Simulation summary

formula, system, method, remark, result
Mo(CO)6 on the (101) surface of α-cristobalite SiO2 carrying 4.9 Si–CH3 groups per nm², "coverage 0.61 × 10¹⁴ cm⁻², molecular state", r²SCAN+rVV10, not checked against measurements, "electronic adsorption energy ΔE_ads, exothermic negative -0.38 eV"
a-InGaZnO4 at a low density of 5.53 g/cm³, "O atom (bonded to 1 In, 1 Ga and 2 Zn; 3.17 Å from the defect) at an O vacancy (charge +2; the missing O was bonded to 2 In, 1 Ga and 1 Zn; nearest metals Zn at 2.2 Å, In at 2.5 Å, In at 2.6 Å, Ga at 3.0 Å and Ga at 3.3 Å)", LAK on r²SCAN geometries, "such values missed their lab check; a learned potential made the glass; includes a lasting rearrangement of the glass; the sign means little, as η is near 1", oxygen-17 quadrupolar coupling C_Q -0.98 MHz